Simulation summary

- rhombohedral CoNi (R-3m): vdW-DF-C09 (remark: doubtful: it includes the strain energy of another functional's geometry) formation energy 0.0 eV/atom
- monoclinic IrCo2Cu2Al5 (C2/m), (010) surface, 8.0 Å film: DFT (PBEsol) calculated band gap 0.0 eV